First-principles data

| Compound | Space group | Functional | Result |
|---|---|---|---|
| AgCl5Ga | I-4 | r2SCAN+rVV10, from the optical spectrum | intraband plasma energy ħω_p 2.12 eV |
| LiN2NaO6 | P21/c | r²SCAN | average volume per atom 11 Å^3/atom |
| AlNa2Te4Tl | I-42m | HSE | theoretical direct gap E_g^dir 0.95 eV |
| O6ScY3 | Ia-3 | r²SCAN | magnetization M 0.0 μB per atom |
| YCH | C2/m | r²SCAN | heat of formation -0.6 eV per atom |
| Cu2NaS2 | P4mm | r²SCAN | heat of formation -0.6 eV per atom |
| cristobalite-type boron phosphate | I-4 | DD-r2SCANH | theoretical E_gap 12.1 eV |
| LiS2Ta | P21/m | HSE | theoretical E_gap 0.0 eV |
| AsBa3K3P2 | Imm2 | HSE | theoretical direct gap E_g^dir 1.90 eV |
| Cs2LiAsO4 | Cmc21 | r2SCAN, static, by perturbation theory | static Kurtz–Perry coefficient d_KP 1.07 pm/V; static SHG coefficient d for parallel polarizations in the optimal direction 1.56 pm/V |
| Au2CuMg | Fm-3m | r2SCAN, from the optical spectrum | intraband plasma energy ħω_p 8.72 eV |
| LiO9ReV2 | P4/n | HSE | heat of formation -2.1 eV per atom |
| rock-salt zirconium monosulfide | - | r²SCAN | density 5.74 g cm⁻³; formation energy with respect to competing phases 298 meV/atom; E_coh 5.88 eV per atom; density of states at the Fermi level 0.66 per eV per atom |
| Pt8Tc | I4/mmm | r²SCAN | magnetization M 0.3 μB per atom |
| CaI6Sc2 | P312 | r2SCAN+rVV10 | magnetization M 0.0 μB per atom |
| AlB4Mn4 | Immm | a learned potential, Reuss's bound at 300 K, on a structure that the potential relaxed and DFT didn't | MLFF Reuss bound on the bulk modulus at T = 300 K 202.7 GPa |